{"formula": "clean molybdenum (110) surface", "case": "reaction MoO2(acac)2 → C10H13MoO6* + H* (by C-H scission; MoO2(acac)2 = bis(acetylacetonato)dioxomolybdenum) at a full inhibitor layer of aniline (bound by aniline → C6H6N* + ½ H2; 2.6 per nm²), 1.54 nm² cell", "xc": "rev-vdW-DF2//r2SCAN+rVV10", "remark": "not checked against measurements", "transition-state energy (relative to the separated reactants) [eV]": 0.52, "activation barrier (from the adsorbed state) [eV]": 1.54, "shift of the transition-state energy by the inhibitor (inhibited less uninhibited surface, each at its best site) [eV]": 6.35}
{"formula": "OH-terminated amorphous HfO2 (6.7 OH nm⁻²)", "case": "reaction O-H* + Ru(EtCp)2 → O-Ru(EtCp)* + EtCpH (Ru(EtCp)2 = bis(ethylcyclopentadienyl)ruthenium) at a full inhibitor layer of 3-hexyne (bound by hexyne + H* → C6H11*; 2.5 per nm²), 1.19 nm² cell", "xc": "optB88-vdW//r2SCAN+rVV10", "remark": "not checked against measurements; from a constrained structure, not a true saddle; one patch of a glass that a learned potential made", "transition-state energy (relative to the separated reactants) [eV]": 1.60, "activation barrier (from the adsorbed state) [eV]": 2.58, "shift of the transition-state energy by the inhibitor (inhibited less uninhibited surface, each at its best site) [eV]": 1.20}
{"formula": "OH-terminated amorphous SiO2 (4.1 OH nm⁻²)", "case": "reaction [C2H3O2]* + Mo(NMe2)4 → NMe2* + [C2H3O2]Mo(NMe2)3 (Mo(NMe2)4 = tetrakis(dimethylamido)molybdenum) at a full inhibitor layer of acetic acid (bound by AcOH + OH* → C2H3O2* + H2O; 3.4 per nm²), less one molecule per cell,, 1.45 nm² cell", "xc": "HSE06-D3(BJ)//r2SCAN+rVV10", "remark": "not checked against measurements; from a constrained structure, not a true saddle; one patch of a glass that a learned potential made; the slab has a lower form", "transition-state energy (relative to the separated reactants) [eV]": 0.16, "activation barrier (from the adsorbed state) [eV]": 0.65}
{"formula": "bare Ru(0001)", "case": "reaction Ru(tmm)(CO)3 → C7H5O3Ru* + H* (by C-H scission; Ru(tmm)(CO)3 = tricarbonyl(trimethylenemethane)ruthenium) at a full inhibitor layer of thiophene (bound by thiophene → C4H4S*; 2.5 per nm²), less one molecule per cell,, 1.57 nm² cell", "xc": "r2SCAN+rVV10", "remark": "not checked against measurements; the top may be a constrained point on the way into the layer", "transition-state energy (relative to the separated reactants) [eV]": -0.59, "shift of the transition-state energy by the inhibitor (inhibited less uninhibited surface, each at its best site) [eV]": 3.04}
{"formula": "amorphous Si3N4 film surface with NH2 and NH site densities of 4.3 and 4.3 nm⁻², respectively", "case": "reaction [C5HF6O2]* + Ru(tmm)(CO)3 → [C5HF6O2]Ru(tmm)(CO)2* + CO (Ru(tmm)(CO)3 = tricarbonyl(trimethylenemethane)ruthenium) at a full inhibitor layer of hexafluoroacetylacetone (enol) (bound by Hhfac + NH2* → C5HO2F6* + NH3; 1.7 per nm²), less one molecule per cell,, 1.16 nm² cell", "xc": "optB88-vdW//r2SCAN+rVV10", "remark": "not checked against measurements; its edge-sharing tetrahedra may be unusually reactive; one patch of a glass that a learned potential made; the slab has a lower form", "transition-state energy (relative to the separated reactants) [eV]": 0.95, "activation barrier (from the adsorbed state) [eV]": 1.89, "reaction energy (from the separated reactants to the adsorbed products) [eV]": 0.42, "reaction energy (from the separated reactants to the separated products) [eV]": 0.70}
{"formula": "Cu2O(100) model of the Cu native oxide, with 5.6 bridging OH sites per nm²", "case": "reaction HfCpCl3 → Hf(C5H5)Cl2* + Cl* (with one of the surface's OH pulled off it and onto the Hf, so that the unit has no bond to the surface; HfCpCl3 = trichloro(cyclopentadienyl)hafnium), 1.43 nm² cell", "xc": "optB88-vdW//r2SCAN+rVV10", "remark": "r2SCAN+rVV10 missed its lab check on barriers; an approximate top, which may be no true saddle", "transition-state energy (relative to the separated reactants) [eV]": -1.18}
{"formula": "bare W(110)", "case": "reaction Hf(OiPr)4 → C12H27HfO4* + H* (by C-H scission; Hf(OiPr)4 = tetraisopropoxohafnium) at a full inhibitor layer of butanethiol (bound by BuSH → C4H9* + S* + ½ H2; 2.7 per nm²), 1.48 nm² cell", "xc": "rev-vdW-DF2//r2SCAN+rVV10", "remark": "not checked against measurements; an unconfirmed saddle", "transition-state energy (relative to the separated reactants) [eV]": 0.56, "shift of the transition-state energy by the inhibitor (inhibited less uninhibited surface, each at its best site) [eV]": 3.33}
{"formula": "clean copper (111) surface", "case": "reaction HfCp(NMe2)3 → C11H22HfN3* + H* (by C-H scission; HfCp(NMe2)3 = (cyclopentadienyl)tris(dimethylamido)hafnium) at a full inhibitor layer of butylphosphonic acid (bound by BuPO3H2 → PC4H10O3* + ½ H2; 5.4 per nm²), less one molecule per cell,, 1.48 nm² cell", "xc": "rev-vdW-DF2//r2SCAN+rVV10", "remark": "not checked against measurements; a surface atom is drawn up, over an unknown barrier; from a constrained structure, not a true saddle; the inhibitors move aside, over an unknown barrier; the reference layer relaxed to a lower form", "transition-state energy (relative to the separated reactants) [eV]": 2.48, "activation barrier (from the adsorbed state) [eV]": 2.97, "shift of the transition-state energy by the inhibitor (inhibited less uninhibited surface, each at its best site) [eV]": 2.82}
{"formula": "clean (100) surface of TiN", "case": "reaction [C5H7O2]* + Mo(MeCp)(CO)2(NO) → [C5H7O2]Mo(MeCp)(CO)(NO)* + CO (Mo(MeCp)(CO)2(NO) = dicarbonyl(methylcyclopentadienyl)(nitrosyl)molybdenum) at a full inhibitor layer of acetylacetone (enol) (bound by Hacac → C5H7O2* + ½ H2; 3.4 per nm²), less one molecule per cell,, 1.78 nm² cell", "xc": "optB88-vdW//r2SCAN+rVV10", "remark": "not checked against measurements; an unconfirmed saddle", "transition-state energy (relative to the separated reactants) [eV]": 1.30, "activation barrier (from the adsorbed state) [eV]": 2.01}
{"formula": "amorphous Al2O3 network", "case": "reaction Al-O + NH3 → Al-NH2 + H-O of one molecule with one Al-O bond, at one 1.83 Å bond picked for a low transition state, with the attacked Al bonded to 5 O, and the leaving O to 3 Al at angles of 118° and 148° to the bond", "xc": "PBE0-D3(BJ) on r2SCAN+rVV10 geometries", "remark": "barely checked against measurements; a learned potential made the glass; other bonds change too; probably about 0.2 eV too low, to judge by coupled cluster on molecules; the search is unsure in glasses with a metal; includes a lasting rearrangement of the glass", "transition-state energy (relative to the free gas and the empty glass) [eV]": 0.27}
{"formula": "clean (001) surface of C54-type TiSi2", "case": "reaction Hf(NMe2)4 → C8H23HfN4* + H* (by C-H scission; Hf(NMe2)4 = tetrakis(dimethylamido)hafnium) at a full inhibitor layer of butanal (bound by butanal → C4H7O* + H*; 3.8 per nm²), 1.57 nm² cell", "xc": "rev-vdW-DF2//r2SCAN+rVV10", "remark": "not checked against measurements; an unconfirmed saddle; the inhibitors move aside, over an unknown barrier; the slab has a lower form", "transition-state energy (relative to the separated reactants) [eV]": 0.16, "activation barrier (from the adsorbed state) [eV]": 1.04, "shift of the transition-state energy by the inhibitor (inhibited less uninhibited surface, each at its best site) [eV]": 2.41}
{"formula": "OSG (SiCOH) with one methyl group per Si atom (modeled as Si22C22O33H66)", "case": "reaction Si-O + HCl → Si-Cl + H-O of one molecule with one Si-O bond, at one 1.63 Å bond picked as typical, with the attacked Si bonded to 3 O and 1 C, and the leaving O to 2 Si at an angle of 133° to the bond", "xc": "r2SCAN on r2SCAN+rVV10 geometries", "remark": "barely checked against measurements; the glass is a bond-switching model; probably about 0.2 eV too low, to judge by coupled cluster on molecules", "transition-state energy (relative to the free gas and the empty glass) [eV]": 1.48, "activation barrier (from the molecule's lowest state beside the bond) [eV]": 1.27}